Relaxed structures from a DFT study of these cases:
- the reaction CuCl(PMe3)* + PMe3(g) → CuCl(PMe3)2* at a top Cu atom (originally bonded to 1 O) on bare Cu2O(111)
- the reaction CuCl(PMe3)2* + H* (on O) → Cu vacancy holding 1 H + CuCl(PMe3)2(g) at a top Cu atom (originally bonded to 1 O) on bare Cu2O(111)
- the reaction Cu* + HCl(g) + 2 PMe3(g) → Cu vacancy holding 1 H + CuCl(PMe3)2(g) at a top Cu atom (originally bonded to 1 O) on bare Cu2O(111)
- the vacancy left by removing a top Cu atom (originally bonded to 1 O) and putting 1 H in its place on bare Cu2O(111)
- the etch reaction 1/2 Cu2O(s) + HCl(g) + 2 PMe3(g) → CuCl(PMe3)2(g) + 0.5 H2O(g) of bulk Cu2O (Pn-3m)
- a top Cu atom (originally bonded to 1 O) carrying 1 Cl and 1 PMe3 (the surface has 1 H on its O atoms) on bare Cu2O(111)
- a top Cu atom (originally bonded to 1 O) carrying 1 Cl and 2 PMe3 (the surface has 1 H on its O atoms) on bare Cu2O(111)

They can include metastable forms and reference structures, such as a clean host or a free molecule. Learned potentials proposed many of the starting structures, and made any amorphous part.

A slab (C6ClCu64H19O32P2, net moment 2 μB), relaxed in r2SCAN+rVV10 with the first 48 atoms held:
124
Lattice="11.9648 0 0 -5.9824 10.3618 0 0 0 27.5" pbc="T T F"
O 3.5 1.739 6
O 9.482 1.739 6
O 0.509 6.92 6
O 6.491 6.92 6
Cu -1.04 2.603 6.627
Cu 4.942 2.603 6.627
Cu -4.031 7.784 6.627
Cu 1.951 7.784 6.627
Cu 3.378 0.077 6.687
Cu 9.361 0.077 6.687
Cu 2.124 2.662 6.716
Cu 8.107 2.662 6.716
Cu 0.387 5.258 6.687
Cu 6.369 5.258 6.687
Cu -0.867 7.843 6.716
Cu 5.116 7.843 6.716
O 0.505 3.472 7.111
O 6.487 3.472 7.111
O -2.486 8.653 7.111
O 3.496 8.653 7.111
Cu -2.011 4.684 7.224
Cu 3.971 4.684 7.224
Cu -5.002 9.865 7.224
Cu 0.98 9.865 7.224
O -0.15 0.395 8.472
O 5.833 0.395 8.472
O -3.141 5.576 8.472
O 2.841 5.576 8.472
Cu 0.05 3.676 8.914
Cu 6.032 3.676 8.914
Cu -2.941 8.857 8.914
Cu 3.041 8.857 8.914
Cu 1.334 1.229 9.211
Cu 4.325 1.218 9.158
Cu 7.316 1.229 9.211
Cu 10.307 1.218 9.158
Cu -1.658 6.41 9.211
Cu 1.334 6.399 9.158
Cu 4.325 6.41 9.211
Cu 7.316 6.399 9.158
Cu 2.772 3.872 9.252
Cu 8.754 3.872 9.252
Cu -0.219 9.053 9.252
Cu 5.763 9.053 9.252
O 2.842 2.11 9.836
O 8.824 2.11 9.836
O -0.149 7.291 9.836
O 5.833 7.291 9.836
O 5.703 3.859 10.749
O -3.366 9.088 10.734
O -0.115 3.64 10.761
O 2.886 9.042 10.757
Cu -3.189 7.3 11.229
Cu 5.744 2.115 11.426
Cu -1.578 4.589 11.406
Cu 4.205 4.738 11.45
Cu 7.264 4.671 11.371
Cu 2.783 7.286 11.412
Cu -1.799 9.858 11.382
Cu 1.337 9.867 11.373
Cu -4.977 10.03 11.355
Cu 4.473 10.021 11.413
Cu -0.221 1.807 11.461
Cu 1.303 4.658 11.457
Cu 2.863 1.926 11.645
Cu -0.305 7.093 11.638
Cu 8.841 2.097 11.652
Cu 5.9 7.476 11.66
O -3.116 5.519 11.867
O 5.749 0.324 11.972
O 2.734 5.592 12.117
Cu 11.724 0.365 13.328
O 3.012 1.848 13.465
O 8.769 2.149 13.481
Cu -3.669 6.355 13.477
O -0.419 7.038 13.465
O 5.851 7.459 13.504
Cu 8.739 0.328 13.633
Cu -0.25 5.217 13.626
Cu 1.101 8.073 13.573
Cu 4.239 8.32 13.579
Cu 1.356 2.632 13.668
Cu -1.479 2.787 13.66
Cu 4.478 2.926 13.7
Cu 7.219 3.085 13.737
Cu 5.897 5.646 13.743
Cu 5.843 0.108 13.822
Cu 3.095 0.119 14.041
Cu -1.876 7.967 14.077
O 2.619 8.943 14.074
O -0.012 3.579 14.332
Cu -4.662 8.31 14.307
O 5.786 3.972 14.36
H 2.861 5.78 14.56
O -3.088 8.941 14.961
O 6.151 9.875 14.979
H 0.763 0.06 15.509
H 1.44 5.457 15.559
C 2.526 5.577 15.582
H 2.973 4.636 15.919
Cl 0.179 10.139 15.901
H 10.56 1.897 16.067
H 5.305 6.94 16.113
Cu 2.631 9.048 16.078
H 8.858 2.353 16.241
P 2.96 6.942 16.709
C 9.725 1.954 16.771
C 4.74 6.647 17.002
H 4.935 5.592 17.211
P 9.34 0.286 17.394
H 9.996 2.631 17.586
H 5.66 9.957 17.592
H 5.089 7.26 17.833
H 1.124 6.404 18.187
H 7.245 1.05 18.306
C 2.211 6.379 18.278
C 4.882 10.229 18.307
H 2.527 5.361 18.52
C 8.163 0.655 18.741
H 11.204 0.705 18.921
H 4.694 9.371 18.954
H 2.503 7.048 19.089
H 1.934 10.099 19.275
H 8.582 1.382 19.441

A slab (C6ClCu64H19O32P2), relaxed in r2SCAN+rVV10 with the first 48 atoms held:
124
Lattice="11.9648 0 0 -5.9824 10.3618 0 0 0 27.5" pbc="T T F"
O 3.5 1.739 6
O 9.482 1.739 6
O 0.509 6.92 6
O 6.491 6.92 6
Cu -1.04 2.603 6.627
Cu 4.942 2.603 6.627
Cu -4.031 7.784 6.627
Cu 1.951 7.784 6.627
Cu 3.378 0.077 6.687
Cu 9.361 0.077 6.687
Cu 2.124 2.662 6.716
Cu 8.107 2.662 6.716
Cu 0.387 5.258 6.687
Cu 6.369 5.258 6.687
Cu -0.867 7.843 6.716
Cu 5.116 7.843 6.716
O 0.505 3.472 7.111
O 6.487 3.472 7.111
O -2.486 8.653 7.111
O 3.496 8.653 7.111
Cu -2.011 4.684 7.224
Cu 3.971 4.684 7.224
Cu -5.002 9.865 7.224
Cu 0.98 9.865 7.224
O -0.15 0.395 8.472
O 5.833 0.395 8.472
O -3.141 5.576 8.472
O 2.841 5.576 8.472
Cu 0.05 3.676 8.914
Cu 6.032 3.676 8.914
Cu -2.941 8.857 8.914
Cu 3.041 8.857 8.914
Cu 1.334 1.229 9.211
Cu 4.325 1.218 9.158
Cu 7.316 1.229 9.211
Cu 10.307 1.218 9.158
Cu -1.658 6.41 9.211
Cu 1.334 6.399 9.158
Cu 4.325 6.41 9.211
Cu 7.316 6.399 9.158
Cu 2.772 3.872 9.252
Cu 8.754 3.872 9.252
Cu -0.219 9.053 9.252
Cu 5.763 9.053 9.252
O 2.842 2.11 9.836
O 8.824 2.11 9.836
O -0.149 7.291 9.836
O 5.833 7.291 9.836
O 5.591 3.766 10.711
O 2.747 8.945 10.734
O -3.224 8.995 10.729
O -0.129 3.841 10.75
Cu -1.75 10.047 11.188
Cu 7.121 4.602 11.322
Cu -0.171 2.118 11.446
Cu -1.658 4.689 11.366
Cu -3.184 7.24 11.369
Cu 2.784 7.221 11.447
Cu 4.253 9.826 11.404
Cu 1.279 9.859 11.414
Cu 5.685 2.066 11.473
Cu 1.343 4.748 11.472
Cu 4.171 4.695 11.479
Cu -4.689 9.856 11.466
Cu 2.763 2.021 11.677
Cu 8.781 1.982 11.664
Cu -0.41 7.12 11.749
Cu 5.952 7.345 11.667
O 8.675 5.439 11.85
O 5.77 0.332 12.104
O 11.736 0.366 12.055
O 2.778 5.58 12.244
Cu -0.827 9.21 13.198
Cu -0.109 5.429 13.428
O 8.751 1.932 13.503
O 2.715 1.961 13.523
O 6.064 7.393 13.507
Cu 1.013 7.655 13.544
Cu 8.709 0.074 13.596
Cu 4.333 8.089 13.602
Cu 2.946 0.151 13.729
Cu 4.269 2.941 13.672
Cu 7.252 2.994 13.68
Cu -3.084 5.419 13.689
Cu 5.974 5.56 13.689
Cu -4.207 8.124 13.736
Cu -1.676 2.928 13.783
Cu 1.141 2.861 13.794
Cu 11.493 0.201 13.888
O 2.597 8.627 13.903
Cu -1.436 7.195 14.134
O 5.744 3.844 14.167
O -2.587 8.827 14.224
O -0.238 3.839 14.386
H 3.175 5.608 14.718
H 6.16 0.791 14.915
O -2.423 5.912 15.346
H -1.817 5.209 15.617
H 1.762 5.447 15.759
C 2.855 5.499 15.759
C 5.944 0.446 15.932
Cu 2.834 8.9 15.902
H -0.655 9.907 15.863
Cl 5.129 10.189 15.934
H 8.573 2.106 16.084
H 5.711 6.818 16.062
H 3.257 4.565 16.16
H 5.381 1.228 16.449
P 7.505 0.063 16.799
P 3.393 6.931 16.754
C 8.255 1.704 17.049
C 5.178 6.654 17.001
H 5.375 5.64 17.353
H 7.547 2.394 17.512
H 9.143 1.603 17.673
H 5.558 7.38 17.721
H 1.618 6.539 18.348
C 2.707 6.519 18.397
H 0.333 9.088 18.426
C 0.913 10.011 18.472
H 3.03 5.527 18.721
H 6.264 0.447 18.871
H 3.034 7.26 19.127
H 1.76 9.853 19.14

A slab (C6ClCu64H19O32P2, net moment 2 μB), relaxed in r2SCAN+rVV10 with the first 48 atoms held:
124
Lattice="11.9648 0 0 -5.9824 10.3618 0 0 0 27.5" pbc="T T F"
O 3.5 1.739 6
O 9.482 1.739 6
O 0.509 6.92 6
O 6.491 6.92 6
Cu -1.04 2.603 6.627
Cu 4.942 2.603 6.627
Cu -4.031 7.784 6.627
Cu 1.951 7.784 6.627
Cu 3.378 0.077 6.687
Cu 9.361 0.077 6.687
Cu 2.124 2.662 6.716
Cu 8.107 2.662 6.716
Cu 0.387 5.258 6.687
Cu 6.369 5.258 6.687
Cu -0.867 7.843 6.716
Cu 5.116 7.843 6.716
O 0.505 3.472 7.111
O 6.487 3.472 7.111
O -2.486 8.653 7.111
O 3.496 8.653 7.111
Cu -2.011 4.684 7.224
Cu 3.971 4.684 7.224
Cu -5.002 9.865 7.224
Cu 0.98 9.865 7.224
O -0.15 0.395 8.472
O 5.833 0.395 8.472
O -3.141 5.576 8.472
O 2.841 5.576 8.472
Cu 0.05 3.676 8.914
Cu 6.032 3.676 8.914
Cu -2.941 8.857 8.914
Cu 3.041 8.857 8.914
Cu 1.334 1.229 9.211
Cu 4.325 1.218 9.158
Cu 7.316 1.229 9.211
Cu 10.307 1.218 9.158
Cu -1.658 6.41 9.211
Cu 1.334 6.399 9.158
Cu 4.325 6.41 9.211
Cu 7.316 6.399 9.158
Cu 2.772 3.872 9.252
Cu 8.754 3.872 9.252
Cu -0.219 9.053 9.252
Cu 5.763 9.053 9.252
O 2.842 2.11 9.836
O 8.824 2.11 9.836
O -0.149 7.291 9.836
O 5.833 7.291 9.836
O 5.585 3.758 10.711
O 2.746 8.94 10.735
O -3.22 8.994 10.73
O -0.127 3.842 10.751
Cu -1.748 10.05 11.194
Cu 7.114 4.597 11.323
Cu -0.172 2.117 11.444
Cu -1.661 4.681 11.367
Cu -3.185 7.238 11.367
Cu 2.793 7.215 11.446
Cu 4.253 9.827 11.397
Cu 1.283 9.862 11.411
Cu 5.672 2.06 11.481
Cu 1.345 4.75 11.472
Cu 4.168 4.692 11.479
Cu -4.686 9.857 11.465
Cu 2.757 2.009 11.677
Cu 8.783 1.996 11.664
Cu -0.426 7.111 11.746
Cu 5.954 7.338 11.667
O 8.671 5.434 11.845
O 5.778 0.326 12.115
O 11.734 0.365 12.052
O 2.778 5.579 12.252
Cu -0.837 9.211 13.206
Cu -0.114 5.42 13.426
O 8.744 1.938 13.503
O 2.695 1.951 13.525
O 6.06 7.381 13.509
Cu 1.009 7.644 13.528
Cu 8.699 0.078 13.585
Cu 4.328 8.078 13.592
Cu 2.93 0.138 13.716
Cu 4.252 2.931 13.667
Cu 7.236 2.99 13.676
Cu -3.089 5.418 13.682
Cu 5.969 5.546 13.684
Cu -4.205 8.108 13.738
Cu -1.682 2.935 13.79
Cu 1.122 2.855 13.793
Cu 11.484 0.2 13.882
O 2.592 8.629 13.876
Cu -1.443 7.187 14.13
O 5.724 3.832 14.172
O -2.589 8.821 14.231
O -0.246 3.843 14.402
H 3.162 5.604 14.71
H 6.124 0.8 14.912
O -2.441 5.906 15.344
H -1.836 5.203 15.617
H 1.738 5.453 15.737
C 2.83 5.505 15.748
C 5.917 0.45 15.93
Cu 2.809 8.909 15.868
H -0.681 9.91 15.864
Cl 5.11 10.19 15.926
H 8.54 2.118 16.059
H 5.681 6.822 16.058
H 3.228 4.574 16.163
H 5.358 1.23 16.454
P 3.361 6.943 16.738
P 7.487 0.069 16.78
C 8.235 1.711 17.026
C 5.144 6.669 16.997
H 5.339 5.658 17.36
H 7.53 2.398 17.5
H 9.132 1.612 17.638
H 5.521 7.402 17.711
H 1.576 6.569 18.329
C 2.665 6.539 18.379
H 0.337 9.088 18.42
C 0.913 10.013 18.459
H 2.978 5.543 18.702
H 6.265 0.447 18.863
H 2.998 7.274 19.112
H 1.767 9.861 19.119

A slab (C6ClCu64H19O32P2), relaxed in r2SCAN+rVV10 with the first 48 atoms held:
124
Lattice="11.9648 0 0 -5.9824 10.3618 0 0 0 27.5" pbc="T T F"
O 3.5 1.739 6
O 9.482 1.739 6
O 0.509 6.92 6
O 6.491 6.92 6
Cu -1.04 2.603 6.627
Cu 4.942 2.603 6.627
Cu -4.031 7.784 6.627
Cu 1.951 7.784 6.627
Cu 3.378 0.077 6.687
Cu 9.361 0.077 6.687
Cu 2.124 2.662 6.716
Cu 8.107 2.662 6.716
Cu 0.387 5.258 6.687
Cu 6.369 5.258 6.687
Cu -0.867 7.843 6.716
Cu 5.116 7.843 6.716
O 0.505 3.472 7.111
O 6.487 3.472 7.111
O -2.486 8.653 7.111
O 3.496 8.653 7.111
Cu -2.011 4.684 7.224
Cu 3.971 4.684 7.224
Cu -5.002 9.865 7.224
Cu 0.98 9.865 7.224
O -0.15 0.395 8.472
O 5.833 0.395 8.472
O -3.141 5.576 8.472
O 2.841 5.576 8.472
Cu 0.05 3.676 8.914
Cu 6.032 3.676 8.914
Cu -2.941 8.857 8.914
Cu 3.041 8.857 8.914
Cu 1.334 1.229 9.211
Cu 4.325 1.218 9.158
Cu 7.316 1.229 9.211
Cu 10.307 1.218 9.158
Cu -1.658 6.41 9.211
Cu 1.334 6.399 9.158
Cu 4.325 6.41 9.211
Cu 7.316 6.399 9.158
Cu 2.772 3.872 9.252
Cu 8.754 3.872 9.252
Cu -0.219 9.053 9.252
Cu 5.763 9.053 9.252
O 2.842 2.11 9.836
O 8.824 2.11 9.836
O -0.149 7.291 9.836
O 5.833 7.291 9.836
O 5.587 3.772 10.711
O 2.774 8.946 10.737
O -3.211 9.01 10.73
O -0.131 3.816 10.752
Cu -1.739 10.061 11.209
Cu 7.124 4.605 11.315
Cu -1.655 4.678 11.358
Cu -3.173 7.249 11.355
Cu 2.806 7.214 11.436
Cu 4.276 9.827 11.43
Cu 1.301 9.852 11.42
Cu -0.159 2.1 11.468
Cu 5.668 2.075 11.489
Cu 1.328 4.746 11.471
Cu 4.162 4.702 11.475
Cu -4.666 9.874 11.493
Cu 2.785 2.01 11.676
Cu 8.804 1.972 11.661
Cu -0.412 7.083 11.741
Cu 5.979 7.357 11.664
O 8.683 5.445 11.829
O 5.798 0.335 12.106
O 11.754 0.361 12.111
O 2.761 5.578 12.245
Cu -0.776 9.217 13.209
Cu -0.147 5.39 13.428
O 8.762 1.914 13.498
O 2.747 1.994 13.523
O 6.118 7.422 13.503
Cu 1.039 7.597 13.506
Cu 8.715 0.055 13.608
Cu 4.301 2.987 13.642
Cu 7.27 2.99 13.649
Cu 4.371 8.085 13.576
Cu 2.976 0.179 13.722
Cu -3.061 5.437 13.666
Cu 6.039 5.592 13.68
Cu -4.156 8.16 13.729
Cu -1.655 2.888 13.807
Cu 1.163 2.87 13.808
Cu 11.422 0.145 13.929
O 2.619 8.596 13.871
O 5.786 3.876 14.147
Cu -1.409 7.208 14.135
O -2.531 8.858 14.221
O -0.231 3.815 14.42
H 2.733 5.554 14.743
H 5.87 1.03 14.956
O -2.402 5.924 15.329
H -1.822 5.2 15.602
H 4.267 5.789 15.589
C 3.202 5.586 15.732
Cu 2.328 8.916 15.794
Cl 4.955 10.046 15.942
C 5.684 0.706 15.985
H 8.453 2.168 15.974
H -0.975 10.209 15.954
H 3.093 4.609 16.212
H 0.242 6.086 16.31
H 5.209 1.528 16.526
P 2.461 6.903 16.749
P 7.262 0.219 16.756
C 8.159 1.789 16.955
C 0.854 6.177 17.211
H 9.071 1.611 17.526
H 7.538 2.534 17.457
H 0.983 5.184 17.648
H 0.331 6.824 17.916
H 4.443 7.169 18.096
C 3.432 6.809 18.291
H 0.093 9.357 18.475
C 0.756 10.223 18.471
H 3.476 5.784 18.667
H 6.212 0.713 18.907
H 2.98 7.45 19.049
H 1.632 9.993 19.079

A slab (C6ClCu64H19O32P2, net moment 2 μB), relaxed in r2SCAN+rVV10 with the first 48 atoms held:
124
Lattice="11.9648 0 0 -5.9824 10.3618 0 0 0 27.5" pbc="T T F"
O 3.5 1.739 6
O 9.482 1.739 6
O 0.509 6.92 6
O 6.491 6.92 6
Cu -1.04 2.603 6.627
Cu 4.942 2.603 6.627
Cu -4.031 7.784 6.627
Cu 1.951 7.784 6.627
Cu 3.378 0.077 6.687
Cu 9.361 0.077 6.687
Cu 2.124 2.662 6.716
Cu 8.107 2.662 6.716
Cu 0.387 5.258 6.687
Cu 6.369 5.258 6.687
Cu -0.867 7.843 6.716
Cu 5.116 7.843 6.716
O 0.505 3.472 7.111
O 6.487 3.472 7.111
O -2.486 8.653 7.111
O 3.496 8.653 7.111
Cu -2.011 4.684 7.224
Cu 3.971 4.684 7.224
Cu -5.002 9.865 7.224
Cu 0.98 9.865 7.224
O -0.15 0.395 8.472
O 5.833 0.395 8.472
O -3.141 5.576 8.472
O 2.841 5.576 8.472
Cu 0.05 3.676 8.914
Cu 6.032 3.676 8.914
Cu -2.941 8.857 8.914
Cu 3.041 8.857 8.914
Cu 1.334 1.229 9.211
Cu 4.325 1.218 9.158
Cu 7.316 1.229 9.211
Cu 10.307 1.218 9.158
Cu -1.658 6.41 9.211
Cu 1.334 6.399 9.158
Cu 4.325 6.41 9.211
Cu 7.316 6.399 9.158
Cu 2.772 3.872 9.252
Cu 8.754 3.872 9.252
Cu -0.219 9.053 9.252
Cu 5.763 9.053 9.252
O 2.842 2.11 9.836
O 8.824 2.11 9.836
O -0.149 7.291 9.836
O 5.833 7.291 9.836
O 5.591 3.762 10.713
O 2.771 8.94 10.739
O -3.209 9.011 10.731
O -0.127 3.815 10.754
Cu -1.74 10.074 11.203
Cu 7.127 4.601 11.313
Cu -3.172 7.246 11.347
Cu -1.652 4.674 11.361
Cu 2.802 7.207 11.439
Cu 4.269 9.826 11.435
Cu 1.309 9.854 11.434
Cu -0.162 2.099 11.472
Cu 5.675 2.065 11.492
Cu 1.335 4.742 11.474
Cu 4.164 4.693 11.477
Cu -4.67 9.87 11.49
Cu 2.775 2.017 11.677
Cu 8.804 1.969 11.661
Cu -0.393 7.054 11.738
Cu 5.986 7.357 11.664
O 8.685 5.443 11.83
O 5.804 0.326 12.12
O 11.751 0.358 12.112
O 2.768 5.573 12.253
Cu -0.786 9.186 13.185
Cu -0.126 5.375 13.433
O 8.754 1.91 13.498
O 2.734 1.989 13.527
O 6.124 7.419 13.505
Cu 1.045 7.587 13.506
Cu 8.711 0.05 13.592
Cu 4.288 2.984 13.643
Cu 7.266 2.996 13.633
Cu 4.376 8.086 13.568
Cu 2.975 0.174 13.711
Cu -3.066 5.423 13.668
Cu 6.035 5.588 13.671
Cu -4.144 8.151 13.711
Cu -1.661 2.888 13.807
Cu 1.15 2.866 13.821
Cu 11.408 0.147 13.929
O 2.621 8.594 13.873
O 5.776 3.873 14.136
Cu -1.4 7.186 14.146
O -2.515 8.85 14.196
O -0.242 3.811 14.442
H 2.762 5.579 14.764
H 5.871 1.023 14.933
O -2.389 5.9 15.329
H -1.803 5.174 15.587
H 4.291 5.828 15.616
C 3.226 5.618 15.756
Cu 2.349 8.945 15.794
Cl 4.935 10.052 15.944
H -0.964 10.21 15.947
C 5.688 0.712 15.967
H 8.447 2.198 15.954
H 3.12 4.643 16.239
H 0.265 6.096 16.316
H 5.207 1.537 16.498
P 7.269 0.244 16.744
P 2.474 6.936 16.764
C 8.153 1.823 16.936
C 0.869 6.203 17.22
H 7.525 2.565 17.433
H 9.065 1.654 17.51
H 1.003 5.217 17.671
H 0.335 6.853 17.914
H 4.449 7.214 18.116
C 3.437 6.856 18.311
H 0.114 9.375 18.469
C 0.764 10.251 18.46
H 3.48 5.835 18.697
H 6.207 0.736 18.889
H 2.982 7.505 19.06
H 1.642 10.039 19.071

A slab (C6ClCu64H19O32P2), relaxed in r2SCAN+rVV10 with the first 48 atoms held:
124
Lattice="11.9648 0 0 -5.9824 10.3618 0 0 0 27.5" pbc="T T F"
O 3.5 1.739 6
O 9.482 1.739 6
O 0.509 6.92 6
O 6.491 6.92 6
Cu -1.04 2.603 6.627
Cu 4.942 2.603 6.627
Cu -4.031 7.784 6.627
Cu 1.951 7.784 6.627
Cu 3.378 0.077 6.687
Cu 9.361 0.077 6.687
Cu 2.124 2.662 6.716
Cu 8.107 2.662 6.716
Cu 0.387 5.258 6.687
Cu 6.369 5.258 6.687
Cu -0.867 7.843 6.716
Cu 5.116 7.843 6.716
O 0.505 3.472 7.111
O 6.487 3.472 7.111
O -2.486 8.653 7.111
O 3.496 8.653 7.111
Cu -2.011 4.684 7.224
Cu 3.971 4.684 7.224
Cu -5.002 9.865 7.224
Cu 0.98 9.865 7.224
O -0.15 0.395 8.472
O 5.833 0.395 8.472
O -3.141 5.576 8.472
O 2.841 5.576 8.472
Cu 0.05 3.676 8.914
Cu 6.032 3.676 8.914
Cu -2.941 8.857 8.914
Cu 3.041 8.857 8.914
Cu 1.334 1.229 9.211
Cu 4.325 1.218 9.158
Cu 7.316 1.229 9.211
Cu 10.307 1.218 9.158
Cu -1.658 6.41 9.211
Cu 1.334 6.399 9.158
Cu 4.325 6.41 9.211
Cu 7.316 6.399 9.158
Cu 2.772 3.872 9.252
Cu 8.754 3.872 9.252
Cu -0.219 9.053 9.252
Cu 5.763 9.053 9.252
O 2.842 2.11 9.836
O 8.824 2.11 9.836
O -0.149 7.291 9.836
O 5.833 7.291 9.836
O 5.657 3.707 10.738
O 2.619 9.038 10.724
O -0.177 3.868 10.757
O -3.064 9.097 10.762
Cu -0.213 2.101 11.352
Cu 7.131 4.639 11.381
Cu -1.715 4.71 11.372
Cu 4.236 4.71 11.443
Cu 1.333 4.764 11.43
Cu -3.206 7.35 11.373
Cu 4.173 9.815 11.391
Cu -4.639 9.855 11.389
Cu 5.767 1.875 11.451
Cu 2.761 7.32 11.479
Cu -1.461 10.016 11.45
Cu 1.094 10.031 11.491
Cu 3.004 1.954 11.64
Cu 8.611 2.024 11.637
Cu -0.118 7.536 11.633
Cu 5.764 7.278 11.655
O 11.722 0.325 11.914
O 8.674 5.558 11.887
O 2.792 5.608 12.138
Cu 5.761 0.424 13.351
O -0.156 7.468 13.449
O 2.835 2.027 13.455
O 8.692 2.16 13.454
Cu 1.215 2.896 13.454
O 5.811 7.297 13.48
Cu -0.355 5.652 13.593
Cu 4.464 2.806 13.748
Cu -1.724 3.097 13.673
Cu 5.849 5.471 13.736
Cu -3.008 5.686 13.701
Cu 4.263 8.278 13.699
Cu 1.327 8.493 13.734
Cu 8.666 0.363 13.794
Cu -0.152 0.536 13.752
Cu 7.05 2.895 13.775
Cu -4.574 8.171 13.814
Cu -1.65 8.426 13.841
Cu 2.929 0.26 13.877
O -0.164 3.915 14.106
O 5.715 3.844 14.501
O 2.848 9.082 14.48
H 2.532 5.134 14.59
O -3.172 8.99 14.597
O -2.65 5.786 15.459
C 2.495 5.503 15.619
H 1.954 6.453 15.612
H -2.784 6.709 15.717
Cl -0.04 0.945 15.817
H 2.892 2.385 16.022
Cu -0.378 3.63 16.038
H 3.519 5.684 15.961
H 8.346 2.04 16.341
H 7.922 3.768 16.257
P 1.645 4.328 16.726
C 2.85 2.977 16.938
C 8.29 2.973 16.908
H 3.845 3.368 17.158
P 9.953 3.419 17.489
H 2.516 2.316 17.739
H 7.603 2.839 17.747
H -2.661 5.688 17.885
H 10.384 1.158 18.212
C 1.728 5.196 18.331
H 1.112 6.095 18.286
C -2.322 4.88 18.532
H 2.755 5.481 18.57
C 10.298 2.117 18.722
H -1.4 5.184 19.029
H 1.342 4.55 19.12
H -0.719 2.322 19.221
H 8.883 4.663 19.287
H 9.502 2.067 19.468

A slab (C6ClCu64H19O32P2), relaxed in r2SCAN+rVV10 with the first 48 atoms held:
124
Lattice="11.9648 0 0 -5.9824 10.3618 0 0 0 27.5" pbc="T T F"
O 3.5 1.739 6
O 9.482 1.739 6
O 0.509 6.92 6
O 6.491 6.92 6
Cu -1.04 2.603 6.627
Cu 4.942 2.603 6.627
Cu -4.031 7.784 6.627
Cu 1.951 7.784 6.627
Cu 3.378 0.077 6.687
Cu 9.361 0.077 6.687
Cu 2.124 2.662 6.716
Cu 8.107 2.662 6.716
Cu 0.387 5.258 6.687
Cu 6.369 5.258 6.687
Cu -0.867 7.843 6.716
Cu 5.116 7.843 6.716
O 0.505 3.472 7.111
O 6.487 3.472 7.111
O -2.486 8.653 7.111
O 3.496 8.653 7.111
Cu -2.011 4.684 7.224
Cu 3.971 4.684 7.224
Cu -5.002 9.865 7.224
Cu 0.98 9.865 7.224
O -0.15 0.395 8.472
O 5.833 0.395 8.472
O -3.141 5.576 8.472
O 2.841 5.576 8.472
Cu 0.05 3.676 8.914
Cu 6.032 3.676 8.914
Cu -2.941 8.857 8.914
Cu 3.041 8.857 8.914
Cu 1.334 1.229 9.211
Cu 4.325 1.218 9.158
Cu 7.316 1.229 9.211
Cu 10.307 1.218 9.158
Cu -1.658 6.41 9.211
Cu 1.334 6.399 9.158
Cu 4.325 6.41 9.211
Cu 7.316 6.399 9.158
Cu 2.772 3.872 9.252
Cu 8.754 3.872 9.252
Cu -0.219 9.053 9.252
Cu 5.763 9.053 9.252
O 2.842 2.11 9.836
O 8.824 2.11 9.836
O -0.149 7.291 9.836
O 5.833 7.291 9.836
O 5.659 3.704 10.736
O 2.622 9.037 10.721
O -0.179 3.87 10.755
O -3.067 9.095 10.76
Cu 5.772 1.873 11.447
Cu -0.211 2.108 11.363
Cu 7.129 4.645 11.38
Cu -1.714 4.709 11.382
Cu 4.239 4.71 11.436
Cu 1.337 4.758 11.428
Cu -3.213 7.347 11.374
Cu 2.765 7.308 11.443
Cu -4.643 9.849 11.39
Cu 4.18 9.819 11.373
Cu -1.463 10.007 11.45
Cu 1.1 10.029 11.477
Cu 3.001 1.943 11.637
Cu 8.615 2.039 11.637
Cu -0.128 7.545 11.632
Cu 5.786 7.285 11.661
O 11.723 0.328 11.912
O 8.674 5.557 11.895
O 2.796 5.606 12.127
Cu 5.777 0.415 13.349
O -0.13 7.475 13.449
O 2.845 2.007 13.454
O 8.703 2.177 13.454
Cu 1.231 2.886 13.467
O 5.808 7.307 13.488
Cu -0.321 5.653 13.588
Cu 4.474 2.791 13.733
Cu -1.703 3.108 13.656
Cu 5.823 5.476 13.707
Cu -2.956 5.679 13.701
Cu 4.275 8.307 13.715
Cu 1.334 8.519 13.746
Cu 8.668 0.381 13.797
Cu -0.16 0.529 13.752
Cu 7.059 2.916 13.757
Cu -4.57 8.177 13.808
Cu -1.637 8.42 13.828
Cu 2.947 0.239 13.87
O -0.142 3.915 14.11
O 5.713 3.85 14.48
O 2.855 9.106 14.492
H 2.555 5.139 14.579
O -3.158 8.972 14.597
O -2.538 5.782 15.45
C 2.525 5.507 15.609
H 1.988 6.46 15.605
H -2.701 6.698 15.715
Cl -0.029 0.942 15.816
H 3.551 5.684 15.946
H 2.927 2.397 16.026
Cu -0.348 3.635 16.041
H 7.97 3.791 16.25
H 8.376 2.059 16.322
P 1.675 4.338 16.721
C 2.88 2.989 16.942
C 8.323 2.986 16.897
H 3.874 3.381 17.167
P 9.985 3.415 17.496
H 2.542 2.329 17.742
H 7.628 2.851 17.729
H -2.597 5.692 17.901
H 10.391 1.147 18.209
C 1.746 5.216 18.32
H 1.116 6.104 18.268
C -2.285 4.872 18.546
H 2.769 5.518 18.557
C 10.309 2.104 18.724
H 1.371 4.569 19.114
H -1.368 5.155 19.064
H -0.71 2.298 19.231
H 8.901 4.662 19.283
H 9.507 2.056 19.463
